Computed values

Formula	Symmetry	Case	experimental value	Method	Remark	Result
Pt2Ni3Al5	P2/m	+2.4% [001] uniaxial strain, lateral dimensions fixed	-	DFT-PBEsol	-	density of states within about 0.2 eV of the Fermi level 0.360 states/eV per atom; energy relative to the unstrained cell 5.979 meV/atom; uniaxial stress, positive in tension 6.050 GPa
A15 Ta3Au	-	uniaxially strained by +1.2% along [110]	-	DFT-r2SCAN	-	density of states within about 0.2 eV of the Fermi level 1.370 states/eV per atom; energy relative to the unstrained cell 0.997 meV/atom; uniaxial stress, positive in tension 1.726 GPa
TbRu2GeC	Cmcm	-	-	DFT-r2SCAN	-	density of states within about 0.2 eV of the Fermi level 0.498 states/eV per atom; spin polarisation near the Fermi level -3.90 %; largest spin moment on one atom 5.990 μB
Ir2NiSn	P4/mmm	constrained to the Co2NiSn lattice	-	DFT-r2SCAN	doubtful: it relaxed to a cell whose proportions differ from the given one's by over 8%	density of states within about 0.2 eV of the Fermi level 0.744 states/eV per atom; mean Fermi velocity 3.357 10⁵ m/s; spin polarisation near the Fermi level 15.79 %; largest spin moment on one atom 0.128 μB
Bi5As4Te	Immm	2 GPa	-	DFT-r2SCAN	-	density of states within about 0.2 eV of the Fermi level 0.348 states/eV per atom
Mg5Zr4	I4/mmm	+1% equibiaxial strain in (110)	-	DFT-r2SCAN	-	density of states within about 0.2 eV of the Fermi level 0.609 states/eV per atom; energy relative to the unstrained cell 1.215 meV/atom; mean in-plane stress, positive in tension 0.867 GPa
CrMoO3	R-3c	-	-	LDA+U	-	density of states within about 0.2 eV of the Fermi level 0.251 states/eV per atom; spin polarisation near the Fermi level 100 %; largest spin moment on one atom 3.546 μB
CdAsP	C2	at 2 GPa	-	DFT (LDA)	-	density of states within about 0.2 eV of the Fermi level 0.311 states/eV per atom
Hf5Mn4Cu	P4/mmm	-	-	SOGGA	-	density of states within about 0.2 eV of the Fermi level 1.126 states/eV per atom; spin polarisation near the Fermi level -35.62 %; largest spin moment on one atom 2.136 μB
MgTiCdGa	Pmmm	on the lattice of MgTiZnGa	-	DFT-r2SCAN	-	density of states within about 0.2 eV of the Fermi level 0.411 states/eV per atom; mean Fermi velocity 4.673 10⁵ m/s; shear modulus (Hill average) 70.72 GPa; Young's modulus (Hill average) 180.4 GPa; Poisson's ratio (Hill average) 0.276; longitudinal speed of sound in a polycrystal 5.886 km/s
VGe2	P6222	-	-	GAM	-	density of states within about 0.2 eV of the Fermi level 0.671 states/eV per atom
Fe3Ni2	P4/mmm	+1.6% [100] uniaxial strain, lateral dimensions fixed	unstrained Fe0.6Ni0.4 (alloy, Fm-3m): ordered moment 2.44 μB (polycrystal, for Fe, 298 K, disordered, neutron scattering)	DFT-r2SCAN	-	density of states within about 0.2 eV of the Fermi level 0.671 states/eV per atom; spin polarisation near the Fermi level -60.90 %; largest spin moment on one atom 2.973 μB; energy relative to the unstrained cell 3.044 meV/atom; uniaxial stress, positive in tension 4.889 GPa
La2Cu2PbSn	P-6m2	-1.6% equibiaxial strain in (0001)	-	DFT-r2SCAN	-	density of states within about 0.2 eV of the Fermi level 0.388 states/eV per atom; energy relative to the unstrained cell 6.588 meV/atom; mean in-plane stress, positive in tension -2.506 GPa
Sc3GeN	Pm-3m	12 GPa	-	WC	-	density of states within about 0.2 eV of the Fermi level 0.524 states/eV per atom
rutile VO2	P42/mnm	-3% uniaxial strain along [110]	-	DFT-PBEsol	-	density of states within about 0.2 eV of the Fermi level 0.504 states/eV per atom; spin polarisation near the Fermi level 90.53 %; largest spin moment on one atom 1.046 μB; energy relative to the unstrained cell 13.97 meV/atom; uniaxial stress, positive in tension -15.35 GPa
Ru2Mn	P-3m1	constrained to the Fe2Mn lattice	-	DFT-HSE06	-	density of states within about 0.2 eV of the Fermi level 0.586 states/eV per atom; spin polarisation near the Fermi level -26.47 %; largest spin moment on one atom 3.168 μB
InGa4P2N2Sb	Cm	2.5 GPa	-	DFT-r2SCAN	-	density of states within about 0.2 eV of the Fermi level 0.104 states/eV per atom
Ir3Pt2Al5	P4/mmm	-	-	SCAN	-	density of states within about 0.2 eV of the Fermi level 0.234 states/eV per atom
Hf3B4	Immm	10 GPa	-	DFT (LDA)	doubtful: the average over energy may be far from the value at the Fermi level itself, and can even change the other way	density of states within about 0.2 eV of the Fermi level 0.393 states/eV per atom
LuScSi	I4/mmm	-	-	PBEsol+SOC	doubtful: the average over energy may be far from the value at the Fermi level itself, and can even change the other way	density of states within about 0.2 eV of the Fermi level 1.213 states/eV per atom
Ag5Cu3	P2/m	-	-	N12	-	density of states within about 0.2 eV of the Fermi level 0.300 states/eV per atom
RhPdAs	P-62m	uniaxially strained by +2% along [0001]	-	DFT-PBEsol	-	density of states within about 0.2 eV of the Fermi level 0.280 states/eV per atom; energy relative to the unstrained cell 2.002 meV/atom; uniaxial stress, positive in tension 2.429 GPa
Ta2W3Ti2	R-3m	-	-	DFT-PBEsol	-	density of states within about 0.2 eV of the Fermi level 1.194 states/eV per atom; shear modulus (Hill average) 69.97 GPa; Young's modulus (Hill average) 189.8 GPa; elastic constant C11 316.7 GPa; elastic constant C12 161.7 GPa; elastic constant C13 175.0 GPa
BaSrNiSbO6	F-43m	+1% biaxial strain in the (001) plane	-	DFT-PBEsol	doubtful: the average over energy may be far from the value at the Fermi level itself, and can even change the other way	density of states within about 0.2 eV of the Fermi level 0.199 states/eV per atom
Ni2CuIn2	P-3m1	+3% equibiaxial strain in (0001)	-	optB88-vdW	-	density of states within about 0.2 eV of the Fermi level 0.560 states/eV per atom
PdCo3B2	Fmm2	-	-	DFT-PBEsol	-	density of states within about 0.2 eV of the Fermi level 1.166 states/eV per atom; spin polarisation near the Fermi level -55.81 %; largest spin moment on one atom 0.914 μB
La6Al2O	Fm-3m	-	-	DFT-HSE06	-	density of states within about 0.2 eV of the Fermi level 0.625 states/eV per atom
BaPtSi3	I4mm	-	-	AM05	-	density of states within about 0.2 eV of the Fermi level 0.342 states/eV per atom
Pd2In3	P-3m1	-1.2% biaxial strain in the (0001) plane	-	DFT (LDA)	-	density of states within about 0.2 eV of the Fermi level 0.289 states/eV per atom
U2Nb	P6/mmm	-	-	DFT-PBEsol	-	density of states within about 0.2 eV of the Fermi level 1.497 states/eV per atom; mean Fermi velocity 2.291 10⁵ m/s; shear modulus (Hill average) 116.0 GPa; Young's modulus (Hill average) 281.5 GPa; elastic constant C11 325.3 GPa; elastic constant C12 93.97 GPa
B2 IrAl	-	+3% [110] uniaxial strain, lateral dimensions fixed	-	DFT (LDA)	doubtful	density of states within about 0.2 eV of the Fermi level 0.380 states/eV per atom; mean Fermi velocity 3.733 10⁵ m/s
UIrGa5	P4/mmm	uniaxially strained by +1.5% along [100]	-	DFT-PBEsol	-	density of states within about 0.2 eV of the Fermi level 0.593 states/eV per atom; energy relative to the unstrained cell 2.554 meV/atom; uniaxial stress, positive in tension 3.118 GPa